Computed values

According to DFT-PBEsol, orthorhombic PrAsTe (010) (Pnma, no. 62) (4.1 Å film) has a magnetic moment per atom of 0.7 μ_B/atom.

According to DFT-HSE06, hcp Co (0001) (6.0 Å film) (remark: doubtful: the cells may be in different spin or electronic states, so their differences needn't come from the stated change) has a magnetic moment per atom of 1.9 μ_B/atom.